Simulation summary

Ir3In (space group Pm-3m) | PET-MAD-S 1.6 (machine-learned potential) | longitudinal sound velocity vl (polycrystalline): 4.274 km s⁻¹ | transverse sound velocity vt of the polycrystalline aggregate: 2.088 km s⁻¹ | Debye temperature (elastic): 280.3 K